Calculated properties

Within a collision-limit estimate on ωB97M-V//PBE0-D3(BJ), the gas-phase reaction BH2Br → BHBr + H (remark: not checked against measurements) is found to have an upper bound on log10(k∞/s⁻¹) at 200 °C of -31.8, an upper bound on log10(k∞/s⁻¹) at 300 °C of -23.2 and an upper bound on log10(k∞/s⁻¹) at 400 °C of -17.3. Within HSE06 on r2SCAN geometries, an O atom (bonded to 3 In; to 3 In and 1 Zn without the defect; 2.19 Å from the defect) at an O vacancy (charge +2; the missing O was bonded to 2 In, 1 Ga and 1 Zn; nearest metals In at 2.0 Å, Zn at 2.1 Å, Ga at 2.3 Å, In at 2.8 Å and In at 2.8 Å) in amorphous InGaZnO4 (cooled at 3 K/ps) (remark: such values missed their lab check; a learned potential made the glass; includes a lasting rearrangement of the glass) is found to have a C_Q(¹⁷O) of 5.55 MHz. the gas-phase reaction Ru(C6H6)(C4H6) → Ru(C4H6) + C6H6 (C4H6: butadiene) was studied in a collision-limit estimate on ωB97M(2)//PBE0-D3(BJ) (remark: not checked against measurements; far from the other functionals), where its upper bound on log10(k∞/s⁻¹) at 200 °C equals -19.9, its upper bound on log10(k∞/s⁻¹) at 300 °C equals -13.1 and its upper bound on log10(k∞/s⁻¹) at 400 °C equals -8.4. The reaction Si-H* + SiH2I2 → Si-SiH2I* + HI on H/Si(100)-(2×1) at one H per dimer atom (supercell area 1.18 nm², p_gas = 10 Pa) was studied in transition-state theory on r2SCAN+rVV10 (remark: this method missed its lab check on sticking probabilities; an upper limit; other bonds change too; the saddle may be that of another motion; with estimated vibrations), where its base-10 logarithm of the per-site net rate in s⁻¹ at 150 °C, assuming no competing reactions equals -15.4, its base-10 logarithm of the per-site net rate in s⁻¹ at 250 °C, assuming no competing reactions equals -12.5, its base-10 logarithm of the per-site net rate in s⁻¹ at 350 °C, assuming no competing reactions equals -10.5 and its base-10 logarithm of the per-site net rate in s⁻¹ at 450 °C, assuming no competing reactions equals -9.0. A Co atom (in C6H5CoO; bonded to 6 C, and to 2 Mo of the surface) of the adsorbed product of the step CoCp(CO)2 → Co(C5H5)(CO)* + CO* on clean (110) surface of molybdenum (0.89 nm⁻² coverage) was studied in PBEsol ΔSCF on r2SCAN+rVV10 geometries (remark: its lab check passed, but had no case like this; its calibration, in a metal, may not carry over; the product may have lower forms; less sure for a transition metal in a compound), where its Co 2p3/2 binding energy (referenced to the Fermi level, calibrated to one measured line) equals 778.89 eV. Within HSE06 on r2SCAN geometries, a PKA on the N sublattice of silicon nitride (Si3N4) (β-Si3N4 structure, on a threefold axis, bonded to 3 Si, 182-atom cell at 0 K, kicked along [-0.81 1 -0.19 -0.42], 18° from pointing at a bonded neighbour, on a line that passes 0.6 Å from the Si atom 1.6 Å ahead, one trajectory after a recoil of 32.6 eV) (remark: not checked against measurements) is found to have a trajectory's peak potential energy above that of the defect-free crystal of 26.36 eV. The band of the O-H stretch of hydrogen-bonded OH bonded to Si (2 modes per cell) at the reacting site after the step O-H* + Si(nPr)(OMe)3 → O-Si(nPr)(OMe)2* + MeOH on amorphous SiO2 with a surface OH density of 4.1 nm⁻² (lateral cell size 1.5 nm²) was studied in r2SCAN+rVV10 (remark: one small patch, and a learned potential made the glass; the product may have lower forms), where its average length of the stretching bonds equals 0.979 Å, its Cartesian harmonic force constant k coupling the two atoms along their bond equals 40.8 eV/Å² and its HB length (H...O) equals 1.74 Å. the Mn + Mo system (two neutral atoms in free space) (collision treated classically, repulsive wall only, lowest state found, as a function of relative translational energy) was studied in scalar-relativistic PBE0 (remark: not checked against measurements), where its elastic momentum-transfer cross section Qm at 100 eV equals 3.50 Å², its elastic momentum-transfer cross section Qm at 300 eV equals 2.31 Å², its elastic momentum-transfer cross section Qm at 1000 eV equals 1.34 Å² and its elastic momentum-transfer cross section Qm at 3000 eV equals 0.703 Å². Carbon substituting for oxygen in hafnia (HfO2) (Pca21) (charge +3, spin 1/2, on the O site with 4 Hf at a mean 2.18 Å, about C1 symmetry, nucleus: Hf with 7 O at 2.02 to 2.28 Å, 3.21 Å from the atom with the most spin) was studied in HSE06 (remark: the electron may be partly the host's own; the isotropic part lacks core polarization), where its ¹⁷⁷Hf Fermi contact hyperfine interaction equals 30.0 MHz and its b(¹⁷⁷Hf) in A∥ = a + 2b equals 1.89 MHz. Within harmonic transition-state theory on r2SCAN+rVV10//rev-vdW-DF2, CH3C(CH2)CH3* dissociation to CH3C(CH)CH3* + H* at the (0001) surface of ruthenium (remark: the same calculation in rev-vdW-DF2 missed its lab check on barriers) is found to have a log10 of the forward rate coefficient in s⁻¹ at 200 °C of 11.6, a log10 of the forward rate coefficient in s⁻¹ at 300 °C of 11.9, a log10 of the forward rate coefficient in s⁻¹ at 400 °C of 12.1, a log10(k_rev/s⁻¹) at 300 °C, per site at unit coverages of 7.4 and a log10 γ at 300 °C, γ = reaction probability per gas-surface collision of 0.0. the step H2(ad) + F(ad) → HF(ad) + H(ad) on the Si termination of PtSi(011) (axis convention b < a < c) was studied in RPBE//rev-vdW-DF2, where its transition-state energy relative to the separately adsorbed reactants equals 1.77 eV. wurtzite AlN alloyed with Mg and Ge at 16.7% and 16.7% of the cation sites, respectively (stress-free, Al32Mg8Ge8N48 SQS supercell, one configuration) was studied in LDA (remark: the same calculation in r2SCAN+rVV10 missed its lab check), where its square of the thickness-mode electromechanical coupling factor kt equals 6.8 %. Within PBEsol on rescaled r2SCAN geometries, an unsupported (111) film with a thickness of 0.69 nm, made of aluminum (Al) (Fm-3m) (3 layers of atoms, upper face decorated with ordered hydrogen adatoms at an areal density of 7.3 nm⁻²) (remark: not checked against measurements) is found to have a surface binding energy per adsorbed H atom with respect to ½ H2 (negative if favourable, not ZPE-corrected) of 0.19 eV. Within r2SCAN-D4//ωB97X-D3(BJ), the gas-phase dissociative ionization e⁻ + SnMe3 → SnMe2⁺ + CH3 + 2 e⁻ (remark: not checked against measurements) is found to have a minimum energy thermochemically required for the reaction at 0 K of 9.16 eV. Within RPBE ΔSCF on r2SCAN+rVV10 geometries, a Hf atom (in Cl2Hf; bonded to 2 Cl, and to N of the surface) of the adsorbed product of the step HfCl3* → HfCl2* + Cl* (earlier: HfCl4 dissociates at its bond to Cl) on bare TiN (100) substrate (0.86 nm⁻² coverage) (remark: not checked against measurements; the product may have lower forms; less sure for a transition metal in a compound) is found to have a Hf 4f7/2 binding energy shift relative to Hf bonded to 4 Cl in gas-phase HfCl4, with the work function of the adsorbate-free surface added of -6.22 eV. Within rev-vdW-DF2, CH3N(C)CH2* on Ni(111) (remark: this method missed its lab check) is found to have a formation energy E_f with respect to gaseous CH4, NH3 and H2 of 3.34 eV. Within r2SCAN, L12 Pt3Sn (r2SCAN lattice parameters and atomic positions) (remark: the lattice has imaginary phonons at 295 K in one or more functionals) is found to have a resistivity–mean free path product, constant-λ approximation of 31.9 ×10⁻¹⁶ Ω m². the SnO + OH dissociation channel of the isolated SnO(OH) molecule was studied in PBE0-D3(BJ)//ωB97X-D3(BJ) (remark: not checked against measurements), where its bond dissociation energy at 0 K equals 2.00 eV. the aqueous reaction CH3C(O)OOH + H14Si9 (SMILES [SiH2]1[SiH]2[SiH2][SiH]3[SiH2][SiH]1[SiH2][SiH]3[SiH2]2) → CH3COOH + H14OSi9 (SMILES O1[SiH]2[SiH2][SiH]3[SiH2][SiH]1[SiH2][SiH]([SiH2]2)[SiH2]3) (undissociated solutes at 1 mol L⁻¹ in pure water, no explicit solvent molecules) was studied in ωB97M-V/C-PCM//B3LYP-D4 (remark: checked against only a few measurements), where its ΔG at 25 °C equals -473.4 kJ/mol. Within optB88-vdW//rev-vdW-DF2, Co(Me-amd)2 adsorbed on Co(0001) (Me-amd: N,N'-dimethylacetamidinate) (remark: the same calculation in rev-vdW-DF2 missed its lab check) is found to have an adsorption energy ΔE_ads (exothermic negative) of -3.42 eV and a formation energy relative to Co(s), CH4(g), NH3(g) and H2(g) of 6.95 eV. Within ωB97M(2)//PBE0-D3(BJ), the gas-phase reaction TiEt4 + H2O → TiEt3(OH) + C2H6 (remark: not checked against measurements; the barrier from the reactants' complex may be much higher) is found to have a ΔH‡ (298 K), one step, relative to separated reactants of 4.7 kJ/mol. Within ωB97M-V/SMD//B3LYP-D4, the aqueous cleavage of the Ti-O bond of Ti(OH)3-OSi(OH)3 (a cluster model of a silicate of Ti) by H3PO4 (3 further explicit waters, etchant at 1 mol/L, a path on which the metal first binds the new group) (remark: this method missed its lab check; includes the metal's uptake of water; the metal may hold too few waters; forms with a further bridge, which can be much lower, were left out) is found to have an electronic energy ΔE of the prereaction complex referenced to the free reactants of -76.8 kJ/mol, a relative electronic energy of TS1 (Ti–O bond forming, separated reactants = 0) of -74.6 kJ/mol, an electronic energy change from the separated reactants to the first intermediate (metal bearing a new group other than water, bond still intact) of -107.3 kJ/mol, an electronic energy of the second transition state (hydrogen transfer) with respect to the isolated reactants of -63.0 kJ/mol, a relative electronic energy of intermediate 2 with the bond uncleaved and a new ligand other than water at the metal center (separated reactants = 0) of -74.9 kJ/mol and an electronic energy of TS3 (Ti-O bond cleavage) relative to the separated reactants of -64.6 kJ/mol. Within rev-vdW-DF2, Al/Ir(100) adlayer system with atomic Al (simulation cell of 1.19 nm² in the surface plane) is found to have a surface work function at 6.7 adsorbates/nm² of 3.72 eV, a mean atoms-in-molecules (Bader) net charge per adsorbate at 6.7 per square nanometre of 1.46 e, a surface work function at 8.4 adsorbates/nm² of 4.09 eV, a mean atoms-in-molecules (Bader) net charge per adsorbate at 8.4 per square nanometre of 1.40 e, a surface work function at 10.1 adsorbates/nm² of 4.42 eV and a mean atoms-in-molecules (Bader) net charge per adsorbate at 10.1 per square nanometre of 1.35 e. Within rev-vdW-DF2, RhCl(CO)2 adsorbed on the Al/Rh-terminated RhAl(110) surface (remark: this method missed its lab check; some starts fell apart, so it may be short-lived) is found to have an adsorption energy ΔE_ads (exothermic negative) of -3.34 eV and a formation energy relative to Rh(s), CH4(g), H2O(g), HCl(g) and H2(g) of 1.70 eV. the ionizing electron collision that splits a free NBr molecule to give Br + N⁺ + 2e was studied in CCSD(T)//ωB97X-D3(BJ) (remark: not checked against measurements), where its minimum energy thermochemically required for the reaction at 0 K equals 16.52 eV. Within LAK on r2SCAN geometries, an O atom (bonded to 1 In, 2 Ga and 1 Zn at 1.83 to 2.30 Å) in a-In–Ga–Zn–O with cation ratio In:Ga:Zn = 2:1:3 (defect-free quenched configuration #1) (remark: such values missed their lab check; a learned potential made the glass) is found to have a C_Q(¹⁷O) of 3.48 MHz. Within HSE06 ΔSCF on r2SCAN+rVV10 geometries, a C atom (bonded to 2 F and 2 C; one of 4 alike) of intact adsorbed octafluorocyclobutane on bare α-Al2O3(0001) (coverage 0.73 per nm²) (remark: not checked against measurements; less sure, as electrons probably drifted into a level that the hole pulls down) is found to have a core-level C 1s binding-energy shift (relative to C bonded to 2 F and 2 C in gaseous C4F8) of -0.04 eV. the gas-phase reaction [Ba(OEt)2]2 → 2 Ba(OEt)2 was studied in a collision-limit estimate on PBE0-D3(BJ) (remark: not checked against measurements), where its upper bound on log10(k∞/s⁻¹) at 200 °C equals -1.1, its upper bound on log10(k∞/s⁻¹) at 300 °C equals 2.7 and its upper bound on log10(k∞/s⁻¹) at 400 °C equals 5.3. a vacancy of N beside a vacancy of N in free-standing monolayer h-BN was studied in dielectric-dependent range-separated hybrid r2SCAN (remark: such values missed their lab check), where its transition level ε(+2/+1) measured from the VBM equals -0.03 eV, its vacuum-aligned ε(+2/+1) equals -7.87 eV, its transition level ε(+1/0) measured from the VBM equals 2.00 eV, its vacuum-aligned ε(+1/0) equals -5.85 eV, its transition level ε(0/-1) measured from the VBM equals 5.66 eV and its vacuum-aligned ε(0/-1) equals -2.19 eV. the gas-phase dissociative ionization e⁻ + BaMe → Ba + CH3⁺ + 2 e⁻ was studied in PBE0-D3(BJ)//ωB97X-D3(BJ) (remark: not checked against measurements), where its minimum energy thermochemically required for the reaction at 0 K equals 11.91 eV. the gas-phase dissociative ionization e⁻ + YMe2 → YMe⁺ + CH3 + 2 e⁻ was studied in CCSD(T)//ωB97X-D3(BJ) (remark: not checked against measurements), where its minimum energy thermochemically required for the reaction at 0 K equals 8.46 eV. Within r2SCAN, a Zn atom (bonded to 3 O and 1 H; to 4 O without the defect; 1.74 Å from the defect) at an O vacancy holding one H (charge +1; as H on metal; the missing O was bonded to 2 Ga and 1 Zn; nearest metals Ga at 1.7 Å, Zn at 1.8 Å, Ga at 3.0 Å, Zn at 3.5 Å and Zn at 3.5 Å) in gallium zinc oxide (amorphous, 1 Ga per 5 Zn) (remark: not checked against measurements; a learned potential made the glass; includes a lasting rearrangement of the glass; without the cell's charged background, about 0.2 eV higher per unit of positive charge; with the core hole its sign may differ) is found to have a ΔEB(Zn 1s, initial state) with respect to the pristine-film Zn average of 0.42 eV and an initial-state contribution to the Zn 1s binding energy shift, referenced to the same atom with no defect present of 0.57 eV.